Calculated properties

At the r²SCAN level, a Ni2In3/CdSe(0001) Schottky contact shows a specific interface energy γ_i of 0.47 J/m2.
According to r²SCAN+rVV10, tetragonal YSi2(101)/rhombohedral Bi2Te3(0001) (remark: this method failed a lab check: work of separation) has a work of interfacial separation of 0.87 J/m2.
According to r²SCAN with HSE06 band edges, a SrSi/SiGe(110) Schottky contact has an n-SBH of 0.64 eV and a p-SBH of 0.40 eV.
At the r²SCAN level, a ScGa/β-Ga2O3(001) Schottky contact shows a specific interface energy γ_i of -1.98 J/m2.
According to r²SCAN+rVV10, Ti(0001) in contact with TaN-terminated ε-TaN-type TaN(11−21) (remark: this method failed its lab check) has a work of separation (WoS) of 4.34 J/m2, an adhesion work (no more than twice the surface energy of the metal) of 4.34 J/m2 and a Young contact angle θ_Y of 36 °.
At the r²SCAN+rVV10 with HSE06 band edges level, cubic LaTe(100) on a rhombohedral LaAlO3(11-20) substrate (remark: this method failed a lab check: a barrier's change between two metals on one substrate) shows an n-SBH of 0.67 eV and a p-SBH of 4.58 eV.
According to r²SCAN+rVV10, cubic CdS(110) on top of tetragonal InGaP2(100) [zincblende (110)] (remark: not checked against measurements) has a valence band step from InGaP2 to CdS of -0.90 eV and a conduction band step from InGaP2 to CdS of -0.77 eV.
At the r²SCAN with HSE06 band edges level, a CuGa2/CdS(0001) Schottky contact (remark: this method failed its lab check) shows an n-SBH of 0.35 eV and a p-SBH of 1.81 eV.
At the r²SCAN+rVV10 level, rhombohedral PtTe(0001)/cubic Laves phase MgCu2(110) shows a work of interfacial separation of 1.69 J/m2, a minimum atom–atom distance between film and substrate of 2.52 angstrom and a contact potential difference (CPD) of 0.63 eV.
At the r²SCAN+rVV10 with HSE06 band edges level, orthorhombic Y4C5(010) on a monoclinic ZrSe3(001) substrate (remark: this method failed a lab check: a barrier's change between two metals on one substrate) shows an n-SBH of 0.07 eV and a p-SBH of 0.88 eV.
At the r²SCAN with HSE06 band edges level, a Rh/β-Ga2O3(100) Schottky contact (remark: this method failed its lab check) shows an n-SBH of 0.66 eV and a p-SBH of 3.52 eV.
According to r²SCAN+rVV10 with HSE06 band edges, cubic TiC(100) on an orthorhombic Mg2SiO4(100) substrate (remark: this method failed a lab check: a barrier's change between two metals on one substrate) has an n-SBH of 3.60 eV and a p-SBH of 3.18 eV.
According to r²SCAN+rVV10, tetragonal TaO2(110)/trigonal Te(10-10) has a minimum atom–atom distance between film and substrate of 2.70 angstrom and an interface dipole of -0.79 eV.
According to r²SCAN+rVV10, hexagonal La(0001)/cubic VN(100) has a work of interfacial separation of 2.23 J/m2, a minimum atom–atom distance between film and substrate of 2.43 angstrom and a contact potential difference (CPD) of -0.39 eV.
At the r²SCAN level, the Sb/amorphous Al2O3 interface (remark: a learned potential made the glass; this method failed a lab check: effective work function on HfO₂) shows a Φ_m,eff of 4.403 eV.
According to r²SCAN+rVV10 with HSE06 band edges, Au(111) in contact with Zr-terminated CaZrO3(010) has an n-SBH of 2.90 eV.